DFT results

Al7InN8 (No. 8), Se substituting for N, ordered alloy, Wyckoff position 2a, coordinated by 4 Al at an average distance of 1.94 Å by DFT (r2SCAN) → number of unpaired electrons per defect of charge +1 0.0, number of unpaired electrons per defect of charge 0 1
α-Ga2O3, interstitial Pd by DFT (r2SCAN) (remark: the spin is unsure; a lower state may be missing) → number of unpaired electrons per defect of charge +4 0.0, number of unpaired electrons per defect of charge +3 1, number of unpaired electrons per defect of charge +2 2, number of unpaired electrons per defect of charge +1 1, number of unpaired electrons per defect of charge 0 0.0, μ_Pd in the PAW sphere at defect charge state q = +3 0.55 Bohr magnetons
zinc-blende SZn (No. 216), interstitial B by DFT (r2SCAN) (remark: the spin is unsure; a lower state may be missing) → number of unpaired electrons per defect of charge +3 0.0, number of unpaired electrons per defect of charge +1 0.0, number of unpaired electrons per defect of charge 0 1, number of unpaired electrons per defect of charge -1 0.0, μ_B in the PAW sphere at defect charge state q = 0 0.19 Bohr magnetons
zircon-type O4SiZr, interstitial Mg by DFT (r2SCAN) (remark: a lower state may be missing) → number of unpaired electrons per defect of charge +2 0.0, number of unpaired electrons per defect of charge +1 1, number of unpaired electrons per defect of charge 0 0.0, μ_Mg in the PAW sphere at defect charge state q = +1 0.01 Bohr magnetons
AlGaSb2 (No. 115), Pt substituting for Al, chemically ordered alloy by r2SCAN+rVV10 (remark: the spin is unsure) → number of unpaired electrons per defect of charge 0 1, number of unpaired electrons per defect of charge -2 1, μ_Pt in the PAW sphere at defect charge state q = -2 0.23 Bohr magnetons
γ-InSe (R3m), interstitial Pd by r2SCAN+rVV10 (remark: the spin is unsure; a lower state may be missing) → number of unpaired electrons per defect of charge +1 1, number of unpaired electrons per defect of charge 0 0.0, μ_Pd in the PAW sphere at defect charge state q = +1 0.16 Bohr magnetons
YAG (Y3Al5O12) (Ia-3d), Ni on Y's site by DFT (r2SCAN) → number of unpaired electrons per defect of charge +2 3, number of unpaired electrons per defect of charge -1 2, number of unpaired electrons per defect of charge -2 1, μ_Ni in the PAW sphere at defect charge state q = -1 1.68 Bohr magnetons, μ_Ni in the PAW sphere at defect charge state q = -2 0.98 Bohr magnetons
HfO4Zr (No. 4), interstitial N, chemically ordered alloy by DFT (r2SCAN) (remark: the spin is unsure; a lower state may be missing) → number of unpaired electrons per defect of charge +2 1
Al8As7Sb (No. 216), Pd substituting for Al, ordered alloy, 16e site, 3 As + 1 Sb neighbours at a mean 2.49 Å by DFT (r2SCAN) (remark: the spin is unsure) → number of unpaired electrons per defect of charge +1 0.0, number of unpaired electrons per defect of charge -2 1, μ_Pd in the PAW sphere at defect charge state q = -2 0.28 Bohr magnetons
Zn2SnO4 (P4122), interstitial Ag by DFT (r2SCAN) (remark: the spin is unsure; a lower state may be missing) → number of unpaired electrons per defect of charge +2 1, number of unpaired electrons per defect of charge +1 0.0, μ_Ag in the PAW sphere at defect charge state q = +2 0.36 Bohr magnetons
antimonselite (Sb2Se3), interstitial Cr by r2SCAN+rVV10 (remark: a lower state may be missing) → number of unpaired electrons per defect of charge +3 3, number of unpaired electrons per defect of charge +2 4, number of unpaired electrons per defect of charge -1 3, number of unpaired electrons per defect of charge -3 3, μ_Cr in the PAW sphere at defect charge state q = +3 2.81 Bohr magnetons, μ_Cr in the PAW sphere at defect charge state q = +2 3.31 Bohr magnetons
rhombohedral Bi2Te3 (No. 166), interstitial Ru by r2SCAN+rVV10 (remark: the spin is unsure; a lower state may be missing) → number of unpaired electrons per defect of charge +3 1, number of unpaired electrons per defect of charge +2 0.0, number of unpaired electrons per defect of charge +1 1, number of unpaired electrons per defect of charge 0 2, number of unpaired electrons per defect of charge -2 0.0, μ_Ru in the PAW sphere at defect charge state q = +3 0.72 Bohr magnetons